First-principles data

Formula; Space group; Method; Result
Mg3VNi2; Fd-3m, cubic; r2SCAN; "closest V–Ni contact distance 2.44 angstrom; closest Mg–Ni contact distance 2.78 angstrom"
ZnMnP2O7; P-1, triclinic; r2SCAN+U; "closest P–O contact distance 1.50 angstrom; closest Zn–O contact distance 1.97 angstrom; closest Mn–O contact distance 2.01 angstrom"
LaTeF; P4/nmm; r2SCAN; "closest La–F contact distance 2.63 angstrom; closest La–Te contact distance 3.28 angstrom"
Ba6Si2Bi; Immm, orthorhombic; r2SCAN; "first-neighbor distance r(Si–Si) 2.46 angstrom; closest Ba–Si contact distance 3.31 angstrom; closest Ba–Bi contact distance 3.63 angstrom"
Mg2CuAg5; Pbam, orthorhombic; r2SCAN; "closest Mg–Ag contact distance 2.79 angstrom; closest Cu–Ag contact distance 2.80 angstrom"
Dy2HfS5; Pnma, orthorhombic; r2SCAN; "closest Hf–S contact distance 2.51 angstrom; closest Dy–S contact distance 2.81 angstrom"
Mg5Ir4Sn; C2/m, monoclinic; r2SCAN; "closest Mg–Ir contact distance 2.65 angstrom; closest Ir–Sn contact distance 2.69 angstrom; closest Mg–Sn contact distance 2.75 angstrom"
SrCaTiO4; I4mm, tetragonal; r2SCAN; "closest Ti–O contact distance 1.92 angstrom; closest Ca–O contact distance 2.33 angstrom; closest Sr–O contact distance 2.38 angstrom"
VMn2Rh; P4/mmm, tetragonal; r2SCAN; "closest Mn–Rh contact distance 2.61 angstrom; closest V–Mn contact distance 2.61 angstrom"
lithium hexafluorostannate; P-31m, trigonal; r2SCAN; "closest Sn–F contact distance 1.98 angstrom; closest Li–F contact distance 2.00 angstrom"
RaY2Mn2O7; I4/mmm; r2SCAN+U; "closest Mn–O contact distance 1.97 angstrom; closest Y–O contact distance 2.13 angstrom; closest Ra–O contact distance 2.77 angstrom"
CrPd15Zn4; P4/mmm, tetragonal; r2SCAN; "closest Pd–Zn contact distance 2.73 angstrom; closest Cr–Pd contact distance 2.74 angstrom; first-neighbor distance r(Pd–Pd) 2.74 angstrom"